Simulation summary

## wurtzite Al0.67Sc0.33N with Ga on 8.33% of the cation sites, (0001) film at +3% biaxial strain, one quasi-random Al28Sc16Ga4N48 cell, uniform polarization reversal through the layered hexagonal structure
r2SCAN+rVV10 results
volume per cation site (at the transition state): 21.52 Å³
c/a ratio (at the transition state): 1.305
calculated band gap (at the transition state): 1.90 eV

## bcc Mo Σ3[1-10](55-4)/(-1-18) ATGB
PBEsol + Landauer transport results
remark: the same calculation in r2SCAN missed its lab check
specific resistance: 0.772 fΩ m²
mean electron reflection probability (incident from the (55-4) grain): 48.9 %
mean electron reflection probability (incident from the (-1-18) grain): 49.9 %
Landauer conductance per area: 0.6399 ×10¹⁵ S/m²

## Ge_i in amorphous WN, inserted into the largest voids, then relaxed, average over sites
r2SCAN results
remark: this method missed its lab check; a learned potential made the glass; some hops end in hardly any well; single hops understate the barrier to diffusion
barrier of the easiest single hop: 1.71 eV
solution energy at the easiest hop's saddle (against bulk Ge): 3.01 eV

## gas-phase dissociative electron attachment e⁻ + AlCpMe2 → AlCpMe + CH3⁻
ωB97M-V//ωB97X-D3(BJ) results
remark: not checked against measurements
thermochemical threshold energy at 0 K: 3.34 eV